Computed values

r²SCAN+rVV10 with HSE06 band edges gives the rock-salt nickel oxide (100)/monoclinic gallium oxide (100) heterojunction, fit 2 a VBO (film relative to the substrate) of 1.81 eV and a CBO (film relative to the substrate) of 2.27 eV.